First-principles data

| crystal | symmetry | functional | remark | energy of mixing ΔE_mix (reference states: CaBiO2I and BaBiO2I, both in space group Cmcm) [meV per atom] |
|---|---|---|---|---|
| BaCaBi2O4I2 | Amm2 | rSCAN | doubtful: it includes the strain energy of another functional's geometry | 12.23 |